Formula; Symmetry; Case; Theory; Result; experimental value
Hf2 Ta3; C2/m; (100)-oriented surface, 13.8 Å thick; PBEsol; work function 3.42 eV; -
Ge1 Pt2 Si1; Pmc2₁; -; PBE; mean atomic volume 16.2 Å3/atom; -
orthorhombic copper germanium selenide; Imm2; -; PBEsol; formation enthalpy -0.23 eV/atom; formation enthalpy -173.9 kJ/mol (298 K, EMF)
Pb3ZrHfSnO9; Pm; -; MACE-MPA-0 (machine-learned potential); mean atomic volume 14.7 Å3/atom; -
pyrite-type gold diantimonide; -; (001)-oriented surface, 13.3 Å thick; PBEsol; work function 4.46 eV; -
Cd3 Se2 Te2 Zn1; Cmm2; -; r²SCAN+D3(BJ); theoretical energy gap 1.03 eV; -
CaMg2; P63/mmc; (10-10) surface, 5.4 Å film; PBEsol; surface energy 0.70 J/m²; -
IGZO; R3m; (112̄0)-oriented surface, 8.2 Å thick; vdW-DF-cx; EA 4.76 eV; -